When Pd7In intermetallic (space group I4/mmm) is calculated with r2SCAN meta-GGA, the density of states N(E) averaged over approximately EF ± 0.2 eV is 1.192 states/eV per atom.
We ran DFT (PBEsol) on Be4CdSe2Te3 (space group R3m) and found that its ΔEf is -0.4 eV atom⁻¹.
We ran DFT (PBEsol) on Cd2 Se3 Sn2 Te1 (space group P4mm) (keeping the Pb2Sn2Se3Te lattice) and found that its density of states N(E) averaged over approximately EF ± 0.2 eV is 0.139 states/eV per atom.
We ran HSE06 hybrid DFT on tetragonal CaTiO3 (space group I4/mcm) (-0.75% uniaxial strain along [110]) and found that its computed minimum vertical band gap is 3.882 eV, its ΔE vs. the undeformed cell is 0.569 meV/atom and its σ (uniaxial, tension positive) is -2.297 GPa. In the lab, unstrained CaTiO3 (orthorhombic perovskite, Pnma) shows a smallest direct gap of 3.5 eV (Gamma-Gamma, approximate).
We ran SevenNet-l3i5 (machine-learned potential) on Mo5W4Al intermetallic (space group P4/mmm) and found that its lowest Γ-point phonon frequency excluding acoustic modes (imaginary reported as negative) is 43.61 1/cm.
When the sodium titanium sulfide NaTiS2 (space group P-3m1) (under 15 GPa) is calculated with r2SCAN meta-GGA, the density of states N(E) averaged over approximately EF ± 0.2 eV is 0.467 states/eV per atom and the Fermi velocity averaged over the Fermi surface is 3.957 10⁵ m/s.
When Al2 Cd1 Cu4 Te8 Zn1 (space group Amm2) is calculated with r2SCAN meta-GGA, the d_max from Cd to its first coordination shell is 2.794 Å.
When YPd2Al3 intermetallic (space group P6/mmm) is calculated with PET-OMAD-S (machine-learned potential), the average volume per atom is 17 Å³/atom.